{"compound": "W-Ir-Ti-Al compound WIrTiAl", "space_group": "No. 216", "system": "at the lattice parameters of NbIrTiAl", "method": "HISS", "DOS near EF (about ±0.2 eV) [states/eV per atom]": 0.356, "spin polarization near EF [%]": -81.12, "largest single-site spin moment (m_max) [μ_B]": 1.554}
{"compound": "Ag-Al compound Ag3Al", "space_group": "No. 44", "method": "WC", "DOS near EF (about ±0.2 eV) [states/eV per atom]": 0.273, "average vF [10⁵ m/s]": 10.33}
{"compound": "Ni5Au", "space_group": "P4/mmm", "method": "GGA-PBEsol", "DOS near EF (about ±0.2 eV) [states/eV per atom]": 1.590, "spin polarization near EF [%]": -75.14, "G_VRH [GPa]": 78.78, "Hill Young's modulus EH [GPa]": 210.4, "elastic stiffness constant C11 [GPa]": 330.6, "elastic stiffness constant C12 [GPa]": 141.8}
{"compound": "HfNiBi", "space_group": "F-43m", "system": "-1.5% biaxial strain in the (110) plane", "method": "r²SCAN", "DOS near EF (about ±0.2 eV) [states/eV per atom]": 0.552, "average vF [10⁵ m/s]": 5.053, "E_strain [meV/atom]": 4.517, "mean in-plane stress (negative in compression) [GPa]": -2.467}
{"compound": "Ga2Al2N3As", "space_group": "P3m1", "method": "LAK", "DOS near EF (about ±0.2 eV) [states/eV per atom]": 0.100}
{"compound": "calcium cadmium silicide (CaCdSi)", "space_group": "No. 129", "system": "at the lattice parameters of CaMgSi", "method": "r²SCAN", "DOS near EF (about ±0.2 eV) [states/eV per atom]": 0.177, "directionally averaged bare plasma frequency [eV]": 1.714, "intraband plasma frequency ωp (E ∥ ab) [eV]": 1.934, "c-axis Drude plasma frequency [eV]": 1.154, "ρ0λ averaged over transport directions [10⁻¹⁶ Ω m²]": 67.87, "ρλ figure of merit for basal-plane transport [10⁻¹⁶ Ω m²]": 57.91}
{"compound": "Cr-Cu-Pd compound CrCu2Pd", "space_group": "No. 123", "method": "vdW-DF-cx", "DOS near EF (about ±0.2 eV) [states/eV per atom]": 0.627, "average vF [10⁵ m/s]": 3.268, "spin polarization near EF [%]": 69.43, "largest single-site spin moment (m_max) [μ_B]": 3.324}
{"compound": "ruthenium indium silicide (Ru3InSi2)", "space_group": "No. 123", "method": "SCAN", "DOS near EF (about ±0.2 eV) [states/eV per atom]": 0.441}